Computed values

clean Mo(110), C atom (in C6H14N; bonded to H, N and 2 C; one of 2 alike) of the adsorbed product of the step SiH3(NiPr2) → SiH3* + NiPr2*, θ = 0.89 nm⁻² by r2SCAN+rVV10 (remark: the product may have lower forms) → d_C-H 1.12 Å, d_C-N 1.49 Å, bond distance R(C–C) 1.53 Å, vertical position with respect to the top non-H surface atom prior to adsorption 2.7 Å
α-quartz SiO2(0001) with a geminal silanol density of 9.7 nm⁻², C atom (in C3H10N, which has no bond to the surface; bonded to 2 H, N and C) of reacted HNEtMe (turned into C3H10N (with H from the slab, with no bond to the surface)), θ = 0.70 nm⁻² by r2SCAN+rVV10 (remark: other products may be lower) → d_C-H 1.09 Å, d_C-N 1.48 Å, bond distance R(C–C) 1.52 Å, vertical position with respect to the top non-H surface atom prior to adsorption 2.9 Å
HfO2(001) (monoclinic, aminated, 3.8 bridging NH2 + 3.8 bridging OH per nm²), C atom (in C5H7O2; bonded to H and 2 C) of reacted acetylacetone (enol) (split into C5H7O2 (on Hf) and H (on N)), θ = 0.95 nm⁻² by r2SCAN+rVV10 (remark: the surface is metastable, as it has a lower form; other products may be lower) → d_C-H 1.08 Å, smallest bonded C–C distance 1.38 Å, maximum C–C bond length 1.43 Å, vertical position with respect to the top non-H surface atom prior to adsorption 2.1 Å
O-precovered Ru(0001) (0.25 ML, hcp sites, 2×2), C atom (bonded to 3 H and C; one of 2 alike) of intact adsorbed tricarbonyl(2,3-dimethylbutadiene)ruthenium, θ = 0.99 nm⁻² by r2SCAN+rVV10 (remark: at best metastable, as a reacted form is lower) → d_C-H 1.09 Å, bond distance R(C–C) 1.50 Å, vertical position with respect to the top non-H surface atom prior to adsorption 3.6 Å
a-Si3N4 surface at coverages of 4.3 nm⁻² for NH2 and 4.3 nm⁻² for NH, C atom (in C3H9Si; bonded to 3 H and Si; one of 3 alike) of the adsorbed product of the step N-H* + SiMe3(NMe2) → N-SiMe3* + HNMe2, θ = 0.86 nm⁻² by r2SCAN+rVV10 (remark: one small patch, and a learned potential made the glass; the surface is metastable, as it has a lower form; the product may have lower forms) → d_C-H 1.09 Å, d_C-Si 1.87 Å, vertical position with respect to the top non-H surface atom prior to adsorption 1.7 Å
OH-terminated amorphous Al2O3 (7.2 OH nm⁻²), C atom (in CH3; bonded to 3 H, and to O of the surface) of reacted CH2 (turned into CH3 (with H from the slab, on O)), θ = 0.90 nm⁻² by r2SCAN+rVV10 (remark: one small patch, and a learned potential made the glass; the surface is metastable, as it has a lower form; other products may be lower) → d_C-H 1.09 Å, interatomic distance of the C-O bond (adsorbate to substrate) 1.43 Å, vertical position with respect to the top non-H surface atom prior to adsorption 0.1 Å
Si(100)-(2×1), with one H on each dimer atom, C atom (in C4H10AlO; bonded to H, O and 2 C) of the adsorbed product of the step Si-H* + AlMe2(OiPr) → Si-AlMe(OiPr)* + CH4, coverage 0.85 per nm² by r2SCAN+rVV10 (remark: the product may have lower forms) → d_C-H 1.10 Å, d_C-O 1.42 Å, bond distance R(C–C) 1.52 Å, vertical position with respect to the top non-H surface atom prior to adsorption 3.5 Å